We ran HSE06 on an O vacancy decorated with 2 H atoms in the interfacial region of orthorhombic HfO2(100) on amorphous SiO2 (in o-HfO2, 0.7 Å away from interface 1) (remark: one site in one model; a metastable level; the passivant doesn't stay bonded at the defect; its depth differs with its charge; this method missed its lab check) and found that its CTL (+4/+3) relative to the o-HfO2 VBM is 3.60 eV and its CTL (+3/+2) relative to the o-HfO2 VBM is 1.40 eV.